Q: What does r2SCAN give for La4Se7S [No. 1]?
A: The incompressibility is 66 GPa.

Task: estimate the r2SCAN+U result for hollandite titania [No. 87].
Answer: mass density 3.43 g/cm³ and energy relative to competing phases 65 meV/atom
When it is measured, the density is 3.46 g/cm³ (hollandite TiO2(H)).